We ran ωB97M-V//ωB97X-D3(BJ) on the gas-phase dissociation SiF2(NMe2)⁻ → SiF(NMe2) + F⁻ (remark: not checked against measurements) and found that its dissociation energy at 0 K is 2.86 eV. We ran ωB97M-V//ωB97X-D3(BJ) on the unimolecular decomposition WCl(OH)⁻ → OH + WCl⁻ in vacuum (remark: not checked against measurements) and found that its dissociation energy at 0 K is 4.74 eV. When the gas-phase dissociation SiH3(OPh)⁺ → SiH2(OPh)⁺ + H is calculated with ωB97M-V//ωB97X-D3(BJ) (remark: not checked against measurements), the dissociation energy at 0 K is 2.68 eV. When the gas-phase dissociation LuBr⁺ → Lu + Br⁺ is calculated with ωB97M-V//ωB97X-D3(BJ) (remark: not checked against measurements; includes a large, rough spin-orbit shift; an atom's spin-orbit lowering may be too small), the dissociation energy at 0 K is 9.37 eV. We ran ωB97M-V//ωB97X-D3(BJ) on the gas-phase dissociation MoCl4(OMe)⁺ → MoCl4⁺ + OCH3 (remark: not checked against measurements; far from the other functionals) and found that its dissociation energy at 0 K is 2.25 eV. We ran ωB97M-V//ωB97X-D3(BJ) on the gas-phase reaction InOF⁻ → InF⁻ + O (remark: not checked against measurements) and found that its dissociation energy at 0 K is 3.75 eV. When the gas-phase dissociation GaMe(OAc)⁻ → Ga(OAc) + CH3⁻ is calculated with ωB97M-V//ωB97X-D3(BJ) (remark: not checked against measurements), the dissociation energy at 0 K is 2.49 eV. We ran ωB97M-V//ωB97X-D3(BJ) on the gas-phase dissociation Rh(CO)(CNMe)⁺ → Rh(CNMe)⁺ + CO (CNMe: methyl isocyanide) (remark: not checked against measurements; a ground state's spin is unsure) and found that its dissociation energy at 0 K is 1.26 eV.